PBEsol gives the (010) face of Al6 Nb1 Ti1 (C2/m, No. 12) (7.6 Å thick film) a work function Φ of 4.41 eV. LDA predicts that the (100) surface of Ga3NAsSb (Imm2) (3.7 Å film) has a work function Φ of 4.65 eV.